Computed values

CdGeP2 [P-4m2, No. 115] by DFT (r2SCAN) → reflectance at 589 nm 30.45 %, refractive index at a wavelength of 589 nm 3.318, extinction coefficient k at 589 nm 0.660, refractive index at a wavelength of 193 nm 1.467, extinction coefficient k at 193 nm 2.709; vs observed: CdGeP2 (chalcopyrite, I-42d): refractive index 3.15 (at 10600 nm)
Ru4IrPtNi2Al8 [Fmm2, No. 42] by DFT (r2SCAN) → reflectance at 589 nm 49.97 %, refractive index at a wavelength of 589 nm 2.609, extinction coefficient k at 589 nm 2.799, refractive index at a wavelength of 193 nm 2.275, extinction coefficient k at 193 nm 1.596
CuGaSnSe4 [Imma, No. 74], on the lattice of CuAlSnSe4 by DFT (PBEsol) → reflectance at 589 nm 34.54 %, refractive index at a wavelength of 589 nm 3.649, extinction coefficient k at 589 nm 0.826, refractive index at a wavelength of 193 nm 1.619, extinction coefficient k at 193 nm 2.239
alpha-TiAu, +1.5% biaxial strain in the (110) plane by TM → reflectance at 589 nm 58.74 %, refractive index at a wavelength of 589 nm 3.381, extinction coefficient k at 589 nm 3.686, refractive index at a wavelength of 193 nm 1.329, extinction coefficient k at 193 nm 2.076
CoTi3Cu4 [P4mm, No. 99], +5.4% shear strain between [110] and [001] by DFT (r2SCAN) → reflectance at 589 nm 61.61 %, refractive index at a wavelength of 589 nm 2.669, extinction coefficient k at 589 nm 3.788, refractive index at a wavelength of 193 nm 1.033, extinction coefficient k at 193 nm 1.944
IrRh2Pt12 [I4/m, No. 87], at 10 GPa by AM05 → reflectance at 589 nm 78.23 %, refractive index at a wavelength of 589 nm 2.087, extinction coefficient k at 589 nm 5.369, refractive index at a wavelength of 193 nm 1.166, extinction coefficient k at 193 nm 1.363
Pd4CuAgSn2 [P4/nmm, No. 129] by DFT (PBEsol) (remark: doubtful: two programs disagree under PBEsol) → reflectance at 589 nm 54.28 %, refractive index at a wavelength of 589 nm 1.363
Hg6STe5 [P3m1, No. 156] by SCAN+rVV10 → reflectance at 589 nm 36.12 %, refractive index at a wavelength of 589 nm 3.682, extinction coefficient k at 589 nm 1.065, refractive index at a wavelength of 193 nm 1.359, extinction coefficient k at 193 nm 2.013
Ru2RhNi2Ga5 [R-3m, No. 166], -1% uniaxial strain along [0001] by DFT (r2SCAN) → reflectance at 589 nm 48.97 %, refractive index at a wavelength of 589 nm 2.638, extinction coefficient k at 589 nm 2.728, refractive index at a wavelength of 193 nm 2.437, extinction coefficient k at 193 nm 2.227
CaGaP2O8 [C2/m, No. 12], on the lattice of BaGaP2O8 by DFT (PBEsol) → reflectance at 589 nm 3.965 %, refractive index at a wavelength of 589 nm 1.459, extinction coefficient k at 589 nm 0.174, refractive index at a wavelength of 193 nm 1.973, extinction coefficient k at 193 nm 0.387
W8SiC3 [R-3m, No. 166] by rMS-RPBEl → reflectance at 589 nm 54.83 %, refractive index at a wavelength of 589 nm 3.125, extinction coefficient k at 589 nm 3.264, refractive index at a wavelength of 193 nm 1.849, extinction coefficient k at 193 nm 2.683
HgBe4S5 [I-4, No. 82] by HSE06+BSE → reflectance at 589 nm 19.68 %, refractive index at a wavelength of 589 nm 2.595